Relaxed structures from a DFT study of Be on Al's site next to Te on As's site in AlAs (F-43m)

They can include metastable forms, forms that only their symmetry keeps from distorting, and reference structures, such as a clean host or a free molecule. Many lattices were held, and may come from another functional. Learned potentials proposed many of the starting structures, and made any amorphous part.

A supercell with the defect (107 Al, 107 As, 1 Be and 1 Te atoms), relaxed in r2SCAN:
216
Lattice="0 0 17.0359 0 17.0361 0 -17.0361 0 0" pbc="T T T"
Al -5.688 -0.001 0.001
Al -14.22 2.816 0.013
Al -11.364 5.672 -0.001
Al -0.001 11.348 0.001
As -15.679 1.358 1.333
Te -1.344 15.693 1.343
As -9.94 1.421 1.416
As -4.273 1.445 1.402
As -12.785 4.252 1.414
As -7.104 4.267 1.415
As -1.417 4.258 1.417
As -15.615 7.097 1.416
As -9.941 7.095 1.415
As -4.258 7.096 1.418
As -12.77 9.932 1.415
As -7.105 9.932 1.42
As -1.418 9.929 1.417
As -15.592 12.764 1.402
As -9.94 12.779 1.418
As -4.274 12.762 1.43
As -12.779 15.619 1.416
As -7.107 15.619 1.417
Al -14.221 0.029 2.786
Al -8.525 0.005 2.839
Al -17.008 2.815 2.787
Al -11.363 2.841 2.836
Al -5.689 2.854 2.837
Al -14.195 5.673 2.837
Al -8.523 5.68 2.839
Al -2.834 5.675 2.834
Al -17.031 8.511 2.839
Al -11.356 8.514 2.839
Al -5.679 8.514 2.837
Al -14.182 11.347 2.838
Al -2.835 11.342 2.836
Al -8.522 11.357 2.837
Al -11.361 14.202 2.834
Al -5.694 14.201 2.835
Al -2.931 0.102 2.929
Al -16.934 14.106 2.93
As -12.791 1.417 4.243
As -15.62 4.245 4.243
As -7.099 1.422 4.257
As -1.403 1.445 4.272
As -9.942 4.259 4.257
As -4.259 4.261 4.258
As -12.778 7.095 4.257
As -7.099 7.098 4.259
As -1.419 7.096 4.257
As -15.614 9.937 4.257
As -9.938 9.937 4.258
As -4.26 9.937 4.259
As -12.775 12.778 4.258
As -7.099 12.777 4.259
As -1.43 12.762 4.274
As -15.592 15.633 4.272
As -9.94 15.618 4.257
As -4.274 15.606 4.274
Al -11.365 0.005 5.669
Al -5.691 0.006 5.691
Al -0.001 -0.002 5.687
Al -14.197 2.839 5.67
Al -8.521 2.842 5.679
Al -2.838 2.854 5.689
Al -17.031 5.671 5.669
Al -11.358 5.678 5.678
Al -5.68 5.679 5.679
Al -14.194 8.515 5.679
Al -8.518 8.518 5.679
Al -2.837 8.514 5.679
Al -17.03 11.345 5.691
Al -11.357 11.357 5.679
Al -5.679 11.357 5.679
Al -14.182 14.198 5.689
Al -8.522 14.199 5.678
Al -2.835 14.2 5.694
As -15.615 1.421 7.099
As -9.94 1.418 7.095
As -4.258 1.422 7.098
As -12.779 4.258 7.093
As -7.098 4.259 7.098
As -1.416 4.266 7.103
As -15.618 7.096 7.095
As -9.937 7.099 7.098
As -4.259 7.098 7.099
As -12.777 9.938 7.098
As -7.099 9.937 7.098
As -1.42 9.931 7.104
As -15.614 12.779 7.099
As -9.938 12.777 7.098
As -4.26 12.777 7.099
As -12.77 15.621 7.103
As -7.105 15.616 7.104
As -1.418 15.618 7.106
Al -14.196 0.002 8.52
Al -8.523 0.003 8.523
Al -2.839 0.005 8.524
Al -17.034 2.84 8.521
Al -11.359 2.84 8.517
Al -5.679 2.841 8.521
Al -14.196 5.677 8.517
Al -8.518 5.679 8.518
Al -2.839 5.68 8.522
Al -17.033 8.513 8.523
Al -11.357 8.518 8.518
Al -5.679 8.518 8.518
Al -14.194 11.357 8.521
Al -8.518 11.357 8.518
Al -2.837 11.357 8.522
Al -17.031 14.197 8.524
Al -11.356 14.197 8.522
Al -5.679 14.198 8.522
As -12.777 1.422 9.938
As -7.096 1.418 9.94
As -1.417 1.421 9.939
As -15.614 4.259 9.938
As -9.938 4.259 9.937
As -4.257 4.258 9.941
As -12.777 7.099 9.937
As -7.099 7.099 9.936
As -1.416 7.095 9.941
As -15.618 9.94 9.94
As -9.937 9.938 9.936
As -4.259 9.937 9.938
As -12.778 12.779 9.941
As -7.099 12.777 9.938
As -1.419 12.779 9.939
As -15.615 15.62 9.939
As -9.941 15.621 9.94
As -4.258 15.617 9.939
Al -17.031 0.005 11.363
Al -11.364 0 11.364
Al -5.669 0.005 11.365
Al -14.199 2.837 11.362
Al -8.517 2.84 11.358
Al -2.836 2.84 11.363
Al -11.358 5.678 11.358
Al -5.678 5.678 11.358
Al 0.001 5.672 11.364
Al -14.196 8.519 11.359
Al -8.518 8.518 11.357
Al -2.839 8.513 11.356
Al -17.031 11.367 11.365
Al -11.358 11.357 11.358
Al -5.679 11.357 11.356
Al -14.195 14.199 11.363
Al -8.523 14.197 11.355
Al -2.834 14.202 11.36
As -15.614 1.422 12.782
As -9.939 1.422 12.776
As -4.244 1.416 12.79
As -12.777 4.26 12.776
As -7.094 4.258 12.778
As -1.415 4.251 12.784
As -15.614 7.097 12.777
As -9.938 7.099 12.777
As -4.257 7.095 12.777
As -12.779 9.943 12.778
As -7.098 9.938 12.777
As -1.416 9.932 12.769
As -15.62 12.793 12.79
As -9.942 12.779 12.777
As -4.259 12.778 12.774
As -12.785 15.622 12.784
As -7.104 15.621 12.769
As -1.417 15.619 12.777
Al -8.521 0.002 14.196
Al -2.786 0.028 14.22
Al -11.362 2.837 14.198
Al -5.67 2.839 14.196
Al -0.013 2.816 14.22
Al -14.199 5.674 14.199
Al -8.517 5.677 14.196
Al -2.836 5.672 14.195
Al -17.034 8.515 14.196
Al -11.359 8.519 14.196
Al -5.678 8.515 14.194
Al -2.838 11.347 14.182
Al -14.197 11.366 14.196
Al -8.521 11.357 14.194
Al -17.008 14.249 14.22
Al -11.363 14.199 14.195
Al -5.689 14.198 14.182
Al -14.219 17.022 14.219
As -12.782 1.422 15.613
As -7.1 1.421 15.614
As -4.244 4.245 15.62
As -15.614 4.254 15.614
As -9.939 4.26 15.613
As -12.777 7.097 15.614
As -7.096 7.096 15.618
As -1.417 7.097 15.615
As -15.615 9.937 15.614
As -9.94 9.941 15.618
As -4.257 9.937 15.614
As -12.791 12.793 15.619
As -7.099 12.779 15.613
As -1.403 12.764 15.591
As -9.94 15.62 15.614
As -4.273 15.634 15.591
As -1.333 1.357 15.679
As -15.679 15.703 15.677
Be -16.91 0.124 16.911
Al -2.931 14.106 16.934
Al -11.364 0.005 17.031
Al -8.521 2.84 17.034
Al -2.786 2.815 17.008
Al -17.031 5.672 17.031
Al -5.669 5.671 17.031
Al -14.196 8.515 17.034
Al -8.523 8.513 17.032
Al -2.839 8.511 17.031
Al -5.691 11.345 17.03
Al -11.365 11.367 17.031
Al -14.221 14.249 17.007
Al -8.525 14.197 17.03

A supercell with the defect (108 Al, 107 As and 1 Te atoms, charge +1), relaxed in r2SCAN:
216
Lattice="0 0 17.0359 0 17.0361 0 -17.0361 0 0" pbc="T T T"
Al -14.194 14.194 -0.002
As -15.59 1.405 1.393
As -9.938 1.42 1.417
As -4.287 1.434 1.392
As -12.773 4.261 1.418
As -7.102 4.262 1.417
As -1.434 4.288 1.392
As -15.615 7.102 1.417
As -9.938 7.1 1.417
As -4.262 7.102 1.417
As -12.775 9.938 1.418
As -7.1 9.938 1.417
As -1.42 9.938 1.417
As -15.614 12.773 1.417
As -9.938 12.776 1.418
As -4.261 12.773 1.418
As -12.774 15.614 1.417
As -7.102 15.615 1.417
As -1.405 15.59 1.393
Al -16.905 2.971 2.708
Al -2.971 16.905 2.708
Al -14.173 0.001 2.842
Al -11.35 2.843 2.835
Al -5.703 2.838 2.841
Al -14.174 5.701 2.832
Al -8.522 5.682 2.839
Al -2.838 5.703 2.841
Al -17.032 8.525 2.835
Al -11.353 8.522 2.837
Al -5.682 8.522 2.839
Al -14.193 11.353 2.839
Al -8.523 11.353 2.837
Al -2.844 11.35 2.835
Al -11.353 14.193 2.839
Al -5.701 14.174 2.832
Al -0.001 14.173 2.842
Al -8.525 17.032 2.835
As -4.286 4.286 4.245
As -15.589 15.589 4.246
As -12.765 1.42 4.259
As -7.11 1.42 4.259
Te -1.419 1.419 4.259
As -15.589 4.286 4.273
As -9.939 4.261 4.259
As -12.768 7.107 4.262
As -7.108 7.108 4.255
As -1.42 7.11 4.259
As -15.614 9.938 4.259
As -9.938 9.938 4.259
As -4.261 9.938 4.259
As -12.767 12.767 4.256
As -7.107 12.768 4.262
As -1.42 12.765 4.259
As -9.938 15.614 4.259
As -4.286 15.589 4.273
Al -5.702 0.002 5.677
Al -14.173 2.837 5.677
Al -8.525 2.844 5.683
Al -11.354 5.682 5.68
Al -5.701 5.701 5.686
Al -0.002 5.702 5.677
Al -14.193 8.521 5.68
Al -8.523 8.523 5.682
Al -2.844 8.525 5.683
Al -17.031 11.35 5.684
Al -11.352 11.352 5.682
Al -5.682 11.354 5.68
Al -14.174 14.174 5.687
Al -8.521 14.193 5.68
Al -2.837 14.173 5.677
Al -11.35 17.031 5.683
Al -2.97 2.97 5.809
Al -16.905 16.905 5.81
As -15.589 1.433 7.126
As -9.938 1.42 7.101
As -4.287 1.405 7.126
As -12.774 4.262 7.101
As -7.102 4.261 7.1
As -1.405 4.287 7.126
As -15.614 7.102 7.101
As -9.938 7.1 7.101
As -4.261 7.102 7.1
As -12.775 9.937 7.1
As -7.1 9.938 7.101
As -1.42 9.937 7.102
As -15.614 12.773 7.101
As -9.937 12.775 7.1
As -4.261 12.774 7.101
As -12.773 15.614 7.101
As -7.102 15.614 7.101
As -1.433 15.589 7.126
Al -8.521 -0.002 8.522
Al -2.837 0.001 8.542
Al -11.354 2.84 8.522
Al -5.701 2.847 8.541
Al -0.001 2.837 8.542
Al -14.194 5.68 8.52
Al -8.521 5.683 8.522
Al -2.847 5.701 8.541
Al -11.356 8.518 8.521
Al -5.683 8.521 8.522
Al 0.002 8.521 8.522
Al -14.192 11.354 8.523
Al -8.518 11.357 8.521
Al -2.84 11.354 8.522
Al -17.028 14.174 8.541
Al -11.354 14.192 8.523
Al -5.68 14.194 8.52
Al -14.174 17.028 8.541
As -12.767 1.423 9.948
As -7.108 1.416 9.947
As -1.419 1.419 9.95
As -15.614 4.262 9.941
As -9.938 4.261 9.939
As -4.261 4.261 9.942
As -12.777 7.099 9.938
As -7.1 7.1 9.939
As -1.416 7.108 9.947
As -15.615 9.937 9.939
As -9.937 9.937 9.938
As -4.261 9.938 9.939
As -12.776 12.776 9.94
As -7.099 12.777 9.938
As -1.423 12.767 9.948
As -15.615 15.615 9.942
As -9.937 15.615 9.939
As -4.262 15.614 9.941
Al -5.682 -0.001 11.361
Al -14.193 2.84 11.361
Al -8.522 2.842 11.362
Al -2.844 2.844 11.364
Al -11.357 5.681 11.358
Al -5.683 5.683 11.361
Al 0.001 5.682 11.362
Al -14.194 8.518 11.358
Al -8.519 8.519 11.359
Al -2.842 8.522 11.362
Al -17.033 11.352 11.363
Al -11.356 11.356 11.359
Al -5.681 11.357 11.358
Al -14.192 14.192 11.361
Al -8.518 14.194 11.358
Al -2.84 14.193 11.361
Al -17.031 17.031 11.364
Al -11.352 17.033 11.363
As -15.614 1.42 12.777
As -9.938 1.42 12.777
As -4.261 1.42 12.777
As -12.776 4.261 12.777
As -7.1 4.261 12.777
As -1.42 4.261 12.777
As -15.615 7.1 12.777
As -9.938 7.099 12.777
As -4.261 7.099 12.777
As -12.776 9.938 12.777
As -7.099 9.938 12.777
As -1.42 9.938 12.777
As -15.614 12.775 12.777
As -9.938 12.776 12.777
As -4.261 12.776 12.777
As -12.775 15.614 12.777
As -7.1 15.615 12.777
As -1.42 15.614 12.777
Al -14.193 -0.002 14.193
Al -17.032 2.844 14.19
Al -11.353 2.842 14.192
Al -5.682 2.84 14.193
Al -14.193 5.683 14.194
Al -8.519 5.681 14.196
Al -2.841 5.682 14.193
Al -17.033 8.523 14.192
Al -11.356 8.519 14.196
Al -5.681 8.518 14.196
Al -14.194 11.356 14.197
Al -8.519 11.356 14.196
Al -2.842 11.352 14.192
Al -11.356 14.194 14.197
Al -5.683 14.193 14.194
Al 0.002 14.193 14.193
Al -8.523 17.033 14.192
Al -2.844 17.032 14.19
As -12.767 1.416 15.607
As -7.108 1.423 15.607
As -1.42 1.42 15.604
As -15.615 4.261 15.613
As -9.938 4.261 15.615
As -4.262 4.262 15.612
As -12.776 7.099 15.615
As -7.1 7.1 15.616
As -1.423 7.108 15.607
As -15.615 9.937 15.615
As -9.937 9.937 15.616
As -4.261 9.938 15.615
As -12.777 12.777 15.615
As -7.099 12.776 15.615
As -1.416 12.767 15.607
As -15.615 15.615 15.613
As -9.937 15.615 15.615
As -4.261 15.614 15.613
Al -11.354 -0.001 17.033
Al -0.002 0.002 17.013
Al -14.174 2.846 17.014
Al -8.522 2.84 17.033
Al -2.838 2.838 17.012
Al -17.029 5.701 17.014
Al -11.354 5.682 17.032
Al -5.681 5.681 17.034
Al -14.193 8.521 17.032
Al -8.519 8.519 17.034
Al -2.84 8.522 17.033
Al -11.357 11.357 17.034
Al -5.682 11.354 17.032
Al 0.001 11.354 17.033
Al -8.521 14.193 17.032
Al -2.846 14.174 17.014
Al -5.701 17.029 17.014
